First-principles data

PBEsol on HSE06 geometries run on beta-Ga2O3 in C2/m, (C_O + C_O) complex, charge +1, spin 1/2, on the O site with 3 Ga at a mean 1.91 Å and the O site with 3 Ga at a mean 1.91 Å, about Ci symmetry, nucleus: O with 4 Ga at 1.87 to 2.05 Å, 2.8 Å from the atom with the most spin, mean of 2 alike finished: isotropic ¹⁷O hyperfine coupling a = 0.80 MHz, axial ¹⁷O hyperfine coupling b (A∥ = a + 2b) = -5.79 MHz, quadrupole coupling eQVzz/h of ¹⁷O = -1.73 MHz, net spin on the atom (in its Voronoi cell) = 0.035 electrons
PBEsol on HSE06 geometries run on o-HfO2 in Pca21, (Zr_Hf + N_O) complex, charge 0, spin 1/2, on the O site with 3 Hf at a mean 2.10 Å, about C1 symmetry, nucleus: O with 4 Hf at 2.12 to 2.26 Å, 2.8 Å from the atom with the most spin (remark: the electron may be partly the host's own) finished: isotropic ¹⁷O hyperfine coupling a = -6.76 MHz, axial ¹⁷O hyperfine coupling b (A∥ = a + 2b) = -5.09 MHz, quadrupole coupling eQVzz/h of ¹⁷O = -1.05 MHz, net spin on the atom (in its Voronoi cell) = 0.032 electrons
r2SCAN on HSE06 geometries run on α-quartz O2Si in P3221, (Na_i + Al_Si) complex, charge -1, spin 1/2, about C1 symmetry, nucleus: O with 2 Si at 1.59 to 1.78 Å and 1 Na at 2.39 Å, 1.78 Å from the atom with the most spin (remark: this charge is never the stable one; in a test radical the isotropic part was over 25% off the all-electron value) finished: isotropic ¹⁷O hyperfine coupling a = -134 MHz, axial ¹⁷O hyperfine coupling b (A∥ = a + 2b) = -17.8 MHz
r2SCAN on HSE06 geometries run on zircon-type O4SiZr, P_Si, charge -2, spin 1/2, about C1 symmetry, nucleus: O with 2 Zr at 1.92 to 2.02 Å, 2.67 Å from the atom with the most spin (remark: this charge is never the stable one; in a test radical the isotropic part was over 25% off the all-electron value) finished: isotropic ¹⁷O hyperfine coupling a = -28.2 MHz, axial ¹⁷O hyperfine coupling b (A∥ = a + 2b) = -2.21 MHz
HSE06 run on HfO4Zr in Pc, Sc_Hf, polar orthorhombic phase, Hf and Zr in alternate (001) planes, charge +1, spin 1, about C1 symmetry, nucleus: O with 1 Sc at 2.15 Å, 1 Hf at 2.25 Å and 1 Zr at 2.27 Å, with the most spin, mean of 2 alike (remark: a lower, rearranged state exists) finished: isotropic ¹⁷O hyperfine coupling a = -23.4 MHz, axial ¹⁷O hyperfine coupling b (A∥ = a + 2b) = -60.6 MHz, quadrupole coupling eQVzz/h of ¹⁷O = -13.8 MHz, field-gradient asymmetry η = 0.04, net spin on the atom (in its Voronoi cell) = 0.815 electrons, net s spin on the atom (in its PAW sphere) = 0.012 electrons
DD-PBE0 on HSE06 geometries run on zircon-type HfO4Si, Ni_Hf, charge 0, spin 1, about C1 symmetry, nucleus: O with 1 Si at 1.61 Å, 1 Ni at 2.04 Å and 1 Hf at 2.21 Å, 2.04 Å from the atom with the most spin finished: isotropic ¹⁷O hyperfine coupling a = -25.4 MHz, axial ¹⁷O hyperfine coupling b (A∥ = a + 2b) = -3.27 MHz, quadrupole coupling eQVzz/h of ¹⁷O = 3.33 MHz, net spin on the atom (in its Voronoi cell) = 0.028 electrons
HSE06 run on argutite (GeO2), (V_Ge + As_Ge) complex, charge -2, spin 1/2, about C1 symmetry, nucleus: O with 2 Ge at 1.77 Å, 2.79 Å from the atom with the most spin finished: isotropic ¹⁷O hyperfine coupling a = -7.49 MHz, axial ¹⁷O hyperfine coupling b (A∥ = a + 2b) = -3.30 MHz, net spin on the atom (in its Voronoi cell) = 0.018 electrons, net s spin on the atom (in its PAW sphere) = 0.001 electrons, net p spin on the atom (in its PAW sphere) = 0.015 electrons
HSE06 run on monoclinic ZrO2 in P21/c, Ga on Zr's site, charge +2, spin 3/2, about C1 symmetry, nucleus: O with 1 Ga at 2.17 Å and 2 Zr at 2.29 to 2.36 Å, with the most spin (remark: a lower, rearranged state exists) finished: isotropic ¹⁷O hyperfine coupling a = -17.4 MHz, axial ¹⁷O hyperfine coupling b (A∥ = a + 2b) = -42.6 MHz, quadrupole coupling eQVzz/h of ¹⁷O = -14.1 MHz, field-gradient asymmetry η = 0.20, net spin on the atom (in its Voronoi cell) = 0.929 electrons, net s spin on the atom (in its PAW sphere) = 0.013 electrons
PBEsol on HSE06 geometries run on α-Al2O3 in R-3c, Ca on Al's site next to interstitial Cu, charge +2, spin 1, about C1 symmetry, nucleus: O with 4 Al at 1.90 to 2.13 Å and 1 Cu at 1.92 Å, 1.92 Å from the atom with the most spin finished: isotropic ¹⁷O hyperfine coupling a = -16.0 MHz, axial ¹⁷O hyperfine coupling b (A∥ = a + 2b) = -14.8 MHz, net spin on the atom (in its Voronoi cell) = 0.167 electrons
DD-PBE0 on HSE06 geometries run on zinc-blende BN, (V_B + O_N) complex, charge +1, spin 3/2, about C3v symmetry, nucleus: O with 3 B at 1.55 Å, part of the defect, 2.81 Å from the atom with the most spin (remark: a state with opposed spins is lower; not HSE06's ground state) finished: isotropic ¹⁷O hyperfine coupling a = -9.05 MHz, axial ¹⁷O hyperfine coupling b (A∥ = a + 2b) = -3.25 MHz, quadrupole coupling eQVzz/h of ¹⁷O = 6.29 MHz, net spin on the atom (in its Voronoi cell) = 0.059 electrons
PBEsol on HSE06 geometries run on C-type O3Y2, (N_O + Hf_Y) complex, charge +1, spin 1/2, on the Y site with 6 O at a mean 2.28 Å, about C1 symmetry, nucleus: O with 1 Hf at 2.17 Å and 3 Y at 2.30 to 2.33 Å, 2.77 Å from the atom with the most spin finished: isotropic ¹⁷O hyperfine coupling a = -7.45 MHz, axial ¹⁷O hyperfine coupling b (A∥ = a + 2b) = -8.32 MHz, quadrupole coupling eQVzz/h of ¹⁷O = 1.32 MHz, net spin on the atom (in its Voronoi cell) = 0.053 electrons
DD-PBE0 on HSE06 geometries run on anatase TiO2 in I41/amd, vanadium (V, which isn't a vacancy) on Ti's site, charge +2, spin 1/2, about C1 symmetry, nucleus: O with 1 V at 1.79 Å and 2 Ti at 2.08 to 2.10 Å, 2.62 Å from the atom with the most spin (remark: a lower, rearranged state exists) finished: isotropic ¹⁷O hyperfine coupling a = -8.58 MHz, axial ¹⁷O hyperfine coupling b (A∥ = a + 2b) = -8.80 MHz, quadrupole coupling eQVzz/h of ¹⁷O = -2.15 MHz, net spin on the atom (in its Voronoi cell) = 0.052 electrons
r2SCAN on HSE06 geometries run on wurtzite ZnO in P63mc, Tc on Zn's site, charge +3, spin 1, about C3v symmetry, nucleus: O with 3 Zn at 1.97 Å and 1 Tc at 2.11 Å, 2.11 Å from the atom with the most spin (remark: in a test radical the isotropic part was over 25% off the all-electron value) finished: isotropic ¹⁷O hyperfine coupling a = 0.70 MHz, axial ¹⁷O hyperfine coupling b (A∥ = a + 2b) = 0.85 MHz
PBEsol on HSE06 geometries run on MgO in Fm-3m, N on O's site next to Na on Mg's site, charge 0, spin 1, about C2v symmetry, nucleus: O with 6 Mg at 2.09 to 2.15 Å, 2.92 Å from the atom with the most spin, mean of 2 alike finished: isotropic ¹⁷O hyperfine coupling a = -2.60 MHz, axial ¹⁷O hyperfine coupling b (A∥ = a + 2b) = -5.59 MHz, quadrupole coupling eQVzz/h of ¹⁷O = -1.18 MHz, net spin on the atom (in its Voronoi cell) = 0.067 electrons
HSE06 run on hexagonal La2O3 in P-3m1, Cr_La, charge 0, spin 3/2, about Cs symmetry, nucleus: O with 1 Cr at 1.86 Å and 3 La at 2.37 to 2.39 Å, 1.86 Å from the atom with the most spin finished: isotropic ¹⁷O hyperfine coupling a = 1.14 MHz, axial ¹⁷O hyperfine coupling b (A∥ = a + 2b) = 3.58 MHz, quadrupole coupling eQVzz/h of ¹⁷O = -3.43 MHz, field-gradient asymmetry η = 0.15, net spin on the atom (in its Voronoi cell) = 0.033 electrons, net s spin on the atom (in its PAW sphere) = -0.001 electrons
PBEsol on HSE06 geometries run on bixbyite In2O3 in Ia-3, Sn on In's site next to interstitial O, charge 0, spin 1/2, on the In site with 6 O at a mean 2.19 Å, about C1 symmetry, nucleus: O with 4 In at 2.08 to 2.25 Å, 2.52 Å from the atom with the most spin (remark: this charge is never the stable one) finished: isotropic ¹⁷O hyperfine coupling a = -5.47 MHz, axial ¹⁷O hyperfine coupling b (A∥ = a + 2b) = -6.10 MHz, quadrupole coupling eQVzz/h of ¹⁷O = 1.01 MHz, net spin on the atom (in its Voronoi cell) = 0.036 electrons
PBEsol on HSE06 geometries run on rutile O2Sn in P42/mnm, Rh_Sn, charge +1, spin 1, about D2h symmetry, nucleus: O with 1 Rh at 1.96 Å and 2 Sn at 2.10 to 2.13 Å, 1.96 Å from the atom with the most spin, mean of 4 alike finished: isotropic ¹⁷O hyperfine coupling a = -3.13 MHz, axial ¹⁷O hyperfine coupling b (A∥ = a + 2b) = -11.2 MHz, net spin on the atom (in its Voronoi cell) = 0.140 electrons